First-principles data

Formula & Case & Theory & Remark & Result \\
\hline
Cl-terminated Si(001)-(2×1) with one subsurface Ge atom directly below the reaction site & reaction H(g) + Cl* → HCl(g) (abstraction by a radical) at a surface Si atom, 2.36 nm² simulation cell & HSE06-D3(BJ)//r²SCAN+rVV10 with a CCSD(T) cluster correction & not checked against measurements & adsorption energy before reaction (negative if bound) -0.01 eV; overall reaction energy, from separated reactants to separated products -0.35 eV; reaction energy from separated reactants to adsorbed products, before desorption -0.54 eV; energy cost of desorbing the gaseous product from the surface 0.19 eV \\
β-Si3N4(0001) with surface densities of 6.0 NH2/nm² and 6.0 NH/nm² & etch step (*N)2(*NH)Si(NH2) + H2O(g) → (*N)2Si(NH2)(OH)···*NH2 (H2O adding across the Si-N back bond (to *NH)), in-plane supercell area: 1.50 nm2 & rev-vdW-DF2//r²SCAN+rVV10 & not checked against measurements & adsorption energy before reaction (negative if bound) -0.40 eV; product energy with respect to the separated reactants 0.96 eV \\
H-terminated Si(001)-(2×1) with nonrebonded SB steps & reaction Si2H6(g) + H* → SiH3* + SiH4(g) (exchange with a surface group; the molecule's Si atom gives one of its own H atoms to the leaving group, and takes the surface's) at a surface Si atom at a step's edge, 4.73 nm² simulation cell & rev-vdW-DF2//r²SCAN+rVV10 & not checked against measurements & adsorption energy before reaction (negative if bound) -0.31 eV; overall reaction energy, from separated reactants to separated products -0.15 eV; reaction energy from separated reactants to adsorbed products, before desorption -0.36 eV; energy cost of desorbing the gaseous product from the surface 0.21 eV \\
amorphous AlOF & ligand transfer F* + TiCl4 → Cl* + TiFCl3, which hands Cl to a top Al atom (originally bonded to 4 F and 2 O), 1.39 nm² cell & ωB97M-V//r²SCAN+rVV10 & not checked against measurements; one site of one small amorphous model; the starting site has a lower form & adsorption energy before reaction (negative if bound) -1.54 eV; reaction energy from the separated reactants to the adsorbed products, before desorption -0.55 eV; energy change of reaction at infinite separation of reactants and products, using the lowest-energy form of the surface found 0.04 eV \\
hydroxylated (101) surface of α-cristobalite SiO2, 4.9 OH nm⁻², all single silanols & reaction O-Hf(C5H5)(NMe2)2* + MeOH → O-Hf(C5H5)(NMe2)(OMe)* + HNMe2 (co-reactant's ligand exchange; following O-H* + HfCp(NMe2)3 → O-Hf(C5H5)(NMe2)2* + HNMe2; the grafted Hf is bonded to one O of the surface), 1.63 nm² simulation cell & ωB97M-V//r²SCAN+rVV10 & not checked against measurements & adsorption energy before reaction (negative if bound) -0.78 eV; overall reaction energy, from separated reactants to separated products -0.55 eV; energy of the separated products relative to the separated reactants, at the best site found -0.77 eV; reaction energy from separated reactants to adsorbed products, before desorption -0.78 eV; energy cost of desorbing the gaseous product from the surface 0.23 eV \\
clean RuAl(110) surface & etch step HCl(g) → Cl (on 2 Ru) + H (on 2 Ru) (HCl breaking its H-Cl bond), in-plane supercell area: 1.00 nm2 & RPBE//r²SCAN+rVV10 & not checked against measurements; its electronic state is in doubt; r2SCAN+rVV10's magnetism here may be an artefact & adsorption energy before reaction (negative if bound) 0.01 eV \\
stepped 4H-SiC(0001) surface with bilayer steps, H-terminated except at the reaction site & reaction SiCl4(g) → SiCl3* + Cl* (dissociative adsorption) at two neighbouring atoms of a step's edge (bare C and bare C), 2.62 nm² simulation cell & r²SCAN+rVV10 & not checked against measurements & adsorption energy before reaction (negative if bound) -0.35 eV; E_rxn (product vs. separated reactants) -1.05 eV \\
hydroxylated ZnO (wurtzite) (0001), 5.6 bridging OH/nm^2 & reaction O-H* + HfCl4 → O-HfCl3* + HCl (first ligand exchange), 1.08 nm² simulation cell & HSE06-D3(BJ)//r²SCAN+rVV10 & not checked against measurements; a more strongly bound state lies off this path; the polar slab has an unscreened field & adsorption energy before reaction (negative if bound) -3.94 eV \\
H-Ge(110) surface with each top Ge atom singly terminated & etch step (*Ge)(*GeH)2GeH + HF(g) → (*GeH)2GeHF + *GeH (HF breaking the Ge-Ge back bond), lateral cell size: 1.36 nm² & RPBE//r²SCAN+rVV10 & not checked against measurements & reactant adsorption energy (negative if bound) 0.01 eV; energy of reaction (infinitely separated reactants to product) 0.35 eV \\
amorphous InGaZnO4 with 6.9×10¹⁴ OH/cm² & reaction O-AlCl2* + H2O → O-AlCl(OH)* + HCl (co-reactant's ligand exchange; following O-H* + AlCl3 → O-AlCl2* + HCl; the grafted Al is bonded to one O and one OH of the surface), 1.16 nm² simulation cell & RPBE//r²SCAN+rVV10 & not checked against measurements; one patch of a glass that a learned potential made & adsorption energy before reaction (negative if bound) -0.30 eV; overall reaction energy, from separated reactants to separated products 0.39 eV; energy of the separated products relative to the separated reactants, at the best site found 0.30 eV; reaction energy from separated reactants to adsorbed products, before desorption 0.25 eV; energy cost of desorbing the gaseous product from the surface 0.13 eV \\
(0001)-oriented α-Al2O3 with a hydroxylated surface, 15.3 bridge-bonded OH per nm² & reaction O-H* + WCl5 → O-WCl4* + HCl (first ligand exchange), 1.37 nm² simulation cell & r²SCAN+rVV10 & not checked against measurements & adsorption energy before reaction (negative if bound) -1.50 eV; overall reaction energy, from separated reactants to separated products -1.22 eV \\
hydroxylated β-Ga2O3(010), with 5.8 terminal OH and 5.8 bridging OH per nm² & reaction O-GaMe2* + N2O → O-GaMe(OMe)* + N2 (oxidant's insertion; following O-H* + GaMe3 → O-GaMe2* + CH4; the grafted Ga is bonded to one O and one OH of the surface), 1.37 nm² cell & ωB97M-V//r²SCAN+rVV10 & not checked against measurements & adsorption energy before reaction (negative if bound) -0.41 eV; overall reaction energy, from separated reactants to separated products -3.36 eV; energy of the separated products relative to the separated reactants, at the best site found -3.99 eV; reaction energy from separated reactants to adsorbed products, before desorption -3.57 eV; energy cost of desorbing the gaseous product from the surface 0.21 eV \\
amorphous HfO2 with 6.7 F per nm² & ligand transfer F* + AlCl(CH3)2 → Cl* + AlF(CH3)2, which hands Cl to a top Hf atom (originally bonded to 5 F and 1 O), 1.19 nm² cell & ωB97M-V//r²SCAN+rVV10 & not checked against measurements; one patch of a glass that a learned potential made; the surface is metastable, as it has a lower form & adsorption energy before reaction (negative if bound) -1.91 eV; net reaction energy including product desorption, relative to the separated reactants 0.01 eV; reaction energy from the separated reactants to the adsorbed products, before desorption -1.90 eV; desorption energy of the gaseous reaction product 1.90 eV \\
clean Si(001)-(2×1) & reaction BH3(g) → BH2* + H* (dissociative adsorption; BH2 goes to the Sn atom and H to the Si atom) at the two atoms of one dimer (bare Si and bare Sn), 2.36 nm² simulation cell & rev-vdW-DF2//r²SCAN+rVV10 & not checked against measurements & adsorption energy before reaction (negative if bound) -1.47 eV; E_rxn (product vs. separated reactants) -1.45 eV \\
HfF4(100) with a single HfF4 unit added & ligand transfer F* + SiCl2(CH3)2 → Cl* + SiFCl(CH3)2, which hands Cl to the added Hf atom (originally bonded to 6 F), in-plane supercell area: 1.52 nm2 & rev-vdW-DF2//r²SCAN+rVV10 & not checked against measurements & adsorption energy before reaction (negative if bound) -0.56 eV; net reaction energy including product desorption, relative to the separated reactants -0.15 eV; reaction energy from the separated reactants to the adsorbed products, before desorption -0.78 eV; desorption energy of the gaseous reaction product 0.63 eV \\
clean Ge(001)-(2×1) & reaction SiH3CH3(g) → SiH2CH3* + H* (dissociative adsorption; SiH2CH3 goes to the Ga atom and H to the Ge atom) at the two atoms of one dimer (bare Ge and bare Ga), 2.56 nm² simulation cell & r²SCAN+rVV10 & not checked against measurements & adsorption energy before reaction (negative if bound) -0.48 eV; reaction energy for the lowest-energy site found, from separated reactants to product -1.05 eV \\
fluorinated monoclinic ZrO2(-111), with 18.0 F per nm² & etch step *ZrF4 + HF(g) → *ZrF4-F + H (on 1 O) (HF splitting its H-F bond), at a site with one Zr that starts bonded to O at 1.97, O at 1.99, O at 2.24, F at 2.02, F at 2.07, F at 2.16 and F at 2.36 Å, 1.33 nm² cell & r²SCAN+rVV10 & not checked against measurements; the surface is metastable, as it has a lower form & reactant adsorption energy (negative if bound) -0.79 eV \\